First-principles data

| Formula | System | Functional | Remark | Result |
|---|---|---|---|---|
| gas-phase ion-pair formation e⁻ + SiMe(NH2)3 → Si(NH2)3⁺ + CH3⁻ + e⁻ | - | r²SCAN-D4//ωB97X-D3(BJ) | not checked against measurements | reaction threshold energy from thermochemistry at 0 K 9.26 eV |
| amorphous Si3N4 surface with 4.3 NH2 nm⁻² and 4.3 NH nm⁻² | reaction N-H* + Hf(MeCp)2Me(OMe) → N-Hf(MeCp)2(OMe)* + CH4 (Hf(MeCp)2Me(OMe) = methoxo(methyl)bis(methylcyclopentadienyl)hafnium) at a full inhibitor layer of acetylacetone (enol) (bound by Hacac + NH2* → C5H7O2* + NH3; 3.4 per nm²), supercell area 1.16 nm², p_gas = 10 Pa | transition-state theory on r²SCAN+rVV10 | not checked against measurements; from a constrained structure, not a true saddle; its edge-sharing tetrahedra may be unusually reactive; one patch of a glass that a learned potential made; the final products' energy is unknown; the slab has a lower form; with estimated vibrations | common logarithm of the net per-site reaction rate in s⁻¹ at 150 °C, competition from other reactions ignored -88.2; common logarithm of the net per-site reaction rate in s⁻¹ at 250 °C, competition from other reactions ignored -72.2; common logarithm of the net per-site reaction rate in s⁻¹ at 350 °C, competition from other reactions ignored -61.4 |
| low-density a-InGaZnO4 (ρ = 5.53 g/cm³) | In atom (bonded to 6 O; 3.74 Å from the defect) at an O vacancy holding two H (charge 0; as two H on metals; the missing O was bonded to 2 In and 1 Zn; nearest metals In at 2.0 Å, Zn at 2.1 Å, In at 2.1 Å, Zn at 3.6 Å and Zn at 3.6 Å) | r2SCAN | such values missed their lab check, which had only other elements; a learned potential made the glass | ¹¹⁵In quadrupolar coupling constant C_Q -175 MHz; η (EFG) 0.14 |
| Ti(CH2)Cl3 adsorbed on the Al-terminated Al3Ti(110) surface | - | RPBE//rev-vdW-DF2 | the same calculation in rev-vdW-DF2 missed its lab check; some starts fell apart, so it may be short-lived | formation energy relative to Ti(s), CH4(g), HCl(g) and H2(g) -3.18 eV |
| Si(nPr)Cl3 adsorbed on α-cristobalite SiO2(101) with 4.9 single silanols per nm² | 0.61 intact molecules per nm² | r²SCAN+rVV10 | - | minimum non-bonding separation of adsorbate Cl from surface H 2.62 Å; largest adsorption-induced change in Si-Cl bond length 0.019 Å |
| 4H-silicon carbide | magnesium substituting for silicon (Mg_Si), 4H, Si k site, charge state +1, S = 3/2, approx. C_3v symmetry | HSE06 | such values missed their lab check; not corrected for spin contamination; values under 150 MHz may be the supercell's | axial ZFS D_SS from the spin-spin interaction alone 89 MHz; unsigned ZFS E value (electron spin dipolar term only) 0.00 MHz |
| bare (0001)-oriented ruthenium surface | C atom (in C5H5Co; bonded to H, 2 C and Co; one of 5 alike) of the adsorbed product of the step Co(C5H5)(CO)* → Co(C5H5)* + CO* (earlier: CoCp(CO)2 dissociates at its bond to CO), θ = 0.99 nm⁻² | r²SCAN+rVV10 | not fully relaxed in its magnetic state; may be in another magnetic state; the product may have lower forms | interatomic distance between bonded C and H atoms 1.08 Å; minimum C–C bond length 1.42 Å; longest C–C bond length 1.43 Å; interatomic distance between bonded C and Co atoms 2.08 Å; Δz above the uppermost heavy atom of the adsorbate-free surface 3.4 Å |
| amorphous In-Zn-O with In:Zn = 1:1 | O atom (bonded to 2 In and 2 Zn at 1.93 to 2.26 Å), quenched, defect-free, sample ID 2 | HSE06 on r²SCAN geometries | such values missed their lab check; a learned potential made the glass | ¹⁷O QCC (C_Q) 2.62 MHz |
| amorphous In-Ga-Zn-O (In:Ga:Zn = 5:1:3) | O atom (bonded to 1 In and 2 Ga at 1.86 to 2.09 Å), quenched, defect-free, sample ID 4 | HSE06 on r²SCAN geometries | such values missed their lab check; a learned potential made the glass | ¹⁷O QCC (C_Q) 6.68 MHz |
| amorphous In-Ga-Zn-O (In:Ga:Zn = 2:1:1) | Zn atom (bonded to 3 O; to 4 O without the defect; 3.50 Å from the defect) at an O vacancy holding one H (charge -1; as H on metal; the missing O was bonded to 2 In and 1 Ga; nearest metals Ga at 1.5 Å, In at 1.7 Å, In at 2.3 Å, Ga at 3.8 Å and In at 3.9 Å) | r2SCAN | such values missed their lab check; a learned potential made the glass; metals trap two of the electrons, and in HSE06 such forms are almost never as stable as charge +1 | ⁶⁷Zn quadrupolar coupling constant C_Q 48.2 MHz; η (EFG) 0.74 |
| clean Si(001)-2x1 | reaction Si2H6(g) → Si2H5* + H* (dissociative adsorption) at the two atoms of one dimer (bare Si and bare Si), lateral cell area of 2.36 nm² | rev-vdW-DF2//r²SCAN+rVV10 | not checked against measurements | adsorption energy of the reactant before it reacts (negative values mean binding) -0.61 eV; product energy referenced to the separated reactants -2.30 eV |
| free-standing (100) film of 8 cation layers cut from body-centred tetragonal (P42/mnm) GaN | indices in the a, b, c = 5.5, 5.5, 3.2 Å setting, adsorbate-free | r²SCAN+rVV10 | this method missed its lab check | bulk-referenced out-of-plane strain between cation planes 1 and 2 (labeled from the surface, two-face average) -4.2 %; bulk-referenced out-of-plane strain between cation planes 2 and 3 (labeled from the surface, two-face average) -0.9 %; bulk-referenced out-of-plane strain between cation planes 3 and 4 (labeled from the surface, two-face average) -0.3 %; bulk-referenced out-of-plane strain between cation planes 4 and 5 (labeled from the surface, two-face average) -0.2 % |
| near-interface N dangling bond back-bonded to two Si for Si3N4 on polar GaN faces | 1.8 Å into the amorphous Si3N4 from interface 2, the N face, (000-1), of GaN against Si3N4, total charge 0, reaction: among the atoms of N• + H2, a step that breaks N-H and N-H and forms N-H | r2SCAN | one path at one site in one model; a more direct path may be much lower; more than one step, with one saddle converged; not checked against measurements | energy of the transition state with respect to the neutral dangling bond plus free H2 0.13 eV |
| gaseous SiH3I | name: iodosilane | ωB97M-V//ωB97X-D3(BJ) | - | I 5p character of the vertically ionized orbital 93 %; H 1s character of the vertically ionized orbital 7 %; rms radius of the orbital vacated by ionization without geometry relaxation 1.6 Å |
| amorphous In-Zn-O with In:Zn = 5:1 | O atom (bonded to 3 In and 1 Zn; 3.89 Å from the defect) at interstitial H (charge -1; as a hydroxyl; nearest metals In at 2.6 Å, In at 2.7 Å, In at 2.8 Å, In at 2.9 Å and In at 2.9 Å) | LAK on r²SCAN geometries | such values missed their lab check; a learned potential made the glass; it may ionize in a larger cell; metals trap two of the electrons, and in HSE06 such forms are almost never as stable as charge +1; includes a lasting rearrangement of the glass | ¹⁷O QCC (C_Q) -2.80 MHz |
| Si–C bond cleavage by aqueous NH2O⁻ in the low-k organosilicate cluster model SiF3-CH3 | associative attack at 1 molar etchant, with 3 more water molecules included explicitly | PBE0-D3(BJ)/SMD//B3LYP-D4 | this method missed its lab check | Gibbs free energy change from the separated reactants to the product complex at 25 °C -129.8 kJ mol⁻¹ |
| zinc at the Σ9 (221)[1-10] symmetric tilt grain boundary in bcc molybdenum | substitutional at a Mo site 0.8 Å from the GB plane, one solute per 0.89 nm² | r2SCAN | this method missed its lab check | energy of the segregated solute minus that of the solute on a substitutional site in bulk Mo -0.68 eV |
| CH2C(CH)O* → CH2CO* + CH* on Ni(111) | - | harmonic transition-state theory on rev-vdW-DF2 | this method missed its lab check on barriers | log10 k_fwd (s⁻¹) at 200 °C 8.0; log10 k_fwd (s⁻¹) at 300 °C 9.0; log10 k_fwd (s⁻¹) at 400 °C 9.7; log10 k_b (s⁻¹ per site, unit coverages) at 300 °C 6.3 |
| isolated neutral C–Bi atom pair | spin-polarized (unrestricted), lowest state found | scalar-relativistic r²SCAN | - | number of unpaired electrons (n_α − n_β) at r = 1.8 Å 1 |
| 2H-molybdenum disulfide | defect pair of oxygen substituting for sulfur and a sulfur-site vacancy (O_S–V_S), 2H polytype, experimental lattice constants, charge state 0 | r2SCAN | - | Mo Bader charge averaged over 3 atoms located 1.7 Å from the center of the defect 1.22 e; S Bader charge averaged over 6 atoms located 3.4 Å from the center of the defect -0.65 e; S Bader charge averaged over 6 atoms located 3.6 Å from the center of the defect -0.61 e |
| gas-phase ion-pair formation e⁻ + Nb(NtBu)(NEt2) → Nb(NEt2)⁺ (rearranged) + NtBu⁻ + e⁻ | - | PBE0-D3(BJ)//ωB97X-D3(BJ) | not checked against measurements; a ground state's spin is unsure | reaction threshold energy from thermochemistry at 0 K 10.40 eV |
| clean Si-Co-Si trilayer-terminated CoSi2(111) | F atom (in F3S; bonded to S; one of 3 alike) of reacted SF6 (split into F3S (on Co) and 3 × F (on Si)), θ = 0.91 nm⁻² | r²SCAN ΔSCF on r²SCAN+rVV10 geometries | its lab check passed, but had no case like this; other products may be lower | BE(F 1s) relative to the Fermi edge with single-line experimental calibration 686.39 eV |
| polar orthorhombic Hf0.5Zr0.5O2 whose cation sites are 6.25% Gd and 3.12% Ti, with 1.56% of the O sites vacant to compensate | 0 GPa, one Zr15Hf14Gd2TiO63 quasirandom supercell, spatially uniform +P to −P switching, tetragonal pathway | PBEsol | not checked against measurements | polarisation switching barrier 30.6 meV per formula unit; energy of the polarization-reversed state with respect to the starting state, for a fixed dopant arrangement 2.9 meV per formula unit; spontaneous polarization P_s (half the switched charge along c) 48.6 μC/cm2 |
| monoclinic hafnium oxide | hafnium interstitial (Hf_i), total spin moment of 0 μB in the 0 charge state and 1 μB in the -1 charge state | r2SCAN | this method missed its lab check | acceptor level (0/-1) above E_v 4.41 eV; acceptor level (0/-1) below E_c 0.18 eV |